TaN(10$\bar{1}$1) [P$\bar{6}$m2]/PbCl$_2$(001) interface | r2SCAN+rVV10 | smallest cross-interface atomic separation: 2.37 Å | interface dipole (ID): 0.41 eV
PtGeSe(010) grown on InGaAs$_2$(001) [zincblende (100)] | r2SCAN+rVV10 with HSE06 band edges | E$_v$(film) - E$_v$(substrate): -0.45 eV | E$_c$(film) - E$_c$(substrate): -0.11 eV
CaAl$_2$/AlGaN$_2$(10$\bar{1}$0) Schottky junction | r2SCAN meta-GGA | interfacial energy σ: 1.16 J/m^2
Hf2Ga3 on AlN(000-1) | r2SCAN meta-GGA | interfacial energy σ: 2.12 J/m^2
HfRh$_3$/GaN(0001) Schottky junction | r2SCAN with HSE06 band edges (remark: this method failed its lab check) | Schottky barrier Φ$_n$: 1.56 eV | Schottky barrier Φ$_p$: 1.60 eV
IrTe$_2$/3C-SiC(110) Schottky junction | r2SCAN meta-GGA | interfacial energy σ: 1.99 J/m^2
Ta(110)/PrNbO$_4$(010) interface | r2SCAN+rVV10 | smallest cross-interface atomic separation: 2.05 Å | interface dipole (ID): 1.88 eV
Ta$_2$N(11$\bar{2}$$\bar{1}$)/Ti$_3$InN(110) interface | r2SCAN+rVV10 | ideal work of separation: 4.43 J/m^2 | smallest cross-interface atomic separation: 2.07 Å | ΔΦ (film relative to the substrate): 0.79 eV
film of Bi(0001) on V-ended cubic perovskite-type SrVO$_3$(001) | r2SCAN+rVV10 | ideal work of separation: 0.49 J/m^2 | adhesion work (no more than twice the surface energy of the metal): 0.49 J/m^2 | contact angle: 55 degrees | interfacial separation: 2.87 Å
film of Re(0001) on X1 oxyorthosilicate-type La$_2$SiO$_5$(100) | r2SCAN+rVV10 (remark: this method failed a lab check: a work of adhesion's change between two substrates) | ideal work of separation: 1.41 J/m^2 | adhesion work (no more than twice the surface energy of the metal): 1.41 J/m^2 | contact angle: 124 degrees
SiC$_2$N$_4$(111)/Tm$_2$O$_2$S(0001) interface | r2SCAN+rVV10 | ideal work of separation: 1.06 J/m^2 | smallest cross-interface atomic separation: 1.65 Å | interface dipole (ID): 0.59 eV
β-Al$_{0.5}$In$_{0.5}$GaO$_3$/β-Al$_{0.25}$In$_{0.5}$Ga$_{1.25}$O$_3$ heterojunction grown on β-In$_{0.25}$Ga$_{1.75}$O$_3$(010) | a dielectric-dependent hybrid with spin–orbit coupling | E$_c$(second layer) - E$_c$(first layer): -0.171 eV | calculated bandgap of the first layer: 4.692 eV | calculated bandgap of the second layer: 4.566 eV